First-principles data

hexagonal Pd2Ge [P-62m] was studied in r2SCAN, where its calculated band gap equals 0.00 eV.
C14H14N4O4 [P-1] (+4.5% biaxial strain in the (100) plane) was studied in r2SCAN+D3(BJ) (remark: doubtful), where its electron effective mass equals 6.00 electron masses.
LaZrAs2 [R-3m] was studied in SevenNet-l3i5 (machine-learned potential), where its elastic constant C44 equals 62.46 GPa, its Poisson's ratio (Hill average) equals 0.301, its longitudinal speed of sound in a polycrystal equals 4.676 km/s, its transverse speed of sound in a polycrystal equals 2.492 km/s and its elastic Debye temperature equals 286.3 K.
Within PBEsol+DMFT, 1T''-vanadium(IV) telluride (-1% biaxial strain in the (010) plane) is found to have a largest lasting moment of a d shell in the paramagnet of 0.866 μB, a largest instantaneous moment of a d shell of 2.096 μB and a mass enhancement of the quasiparticles of 1.609.
C16Co2F24Se8 [P-1] (on the lattice of C16Co2F24S8) was studied in rVV10, where its magnetic moment equals 0.04 μB per atom.
Within HSE06, 3R-YCuO2 is found to have a calculated band gap of 3.93 eV. In the lab, YCuO2 (phase not stated) shows an optical gap of 3.5 eV.
In3AuAl2Sb6 [Pmm2] was studied in HSE06, where its calculated band gap equals 0.00 eV.
Within HSE06, AlBN2 [Pmm2] (at 6 GPa) is found to have a calculated smallest direct gap of 4.119 eV.
cubic BaTiO3 [Pm-3m] (-1.6% biaxial strain in the (001) plane) was studied in HSE06, where its calculated band gap equals 3.17 eV. As measured, unstrained BaTiO3 (Pm-3m) has a band gap of 3.41 eV (thermal gap from high-temperature equilibrium conductivity (above 600 C), conductivity minimum vs PO2).
Within PET-OMAD-S (machine-learned potential), Hg5Se4Te [P3m1] is found to have a volume of 30.0 Å³ per atom.
Cs2PbZn2S4 [C2/m] (+1.6% biaxial strain in the (001) plane) was studied in PET-OMat-S (machine-learned potential), where its energy relative to the unstrained cell equals 2.579 meV/atom and its mean in-plane stress, positive in tension equals 0.873 GPa.
Within r2SCAN, Sr2LuRuO6 [P4/mmm] (remark: not the ground state; doubtful) is found to have a spin polarisation near the Fermi level of 7.38 %.